First-principles data

crystal	space group	functional	DOS within ~0.2 eV of EF [states/eV per atom]
Cs2TaBiO6	Fm-3m	PBEsol	0.563